formula & case & method & remark & energy of the heaped or upright form less the flat-lying form [eV] \\
\hline
4-atom Au cluster on the bare ZrN(100) surface & unreacted with the surface & RPBE & the same calculation in r2SCAN+rVV10 missed its lab check; the program warned about an electronic state & 0.79 \\